- V3Ta2WC6 (P4mm): GGA-PBEsol volume 10 Å³ per atom
- Mg2Pb2Se3Te (Cm): r²SCAN formation energy -0.9 eV per atom
- Hf2Zr2CN3 (P-3m1): HSE03 density of states within about 0.2 eV of the Fermi level 0.222 states/eV per atom
- MgAgAl4 (C2/m): LDA (VWN) calculated band gap 0.0 eV